Within r²SCAN, VRuNb2O8 in Immm (remark: doubtful: it includes the strain energy of another functional's geometry) is found to have an energy of mixing from RuNbO4 and VNbO4 in the Cmmm structure of -4.703 meV/atom.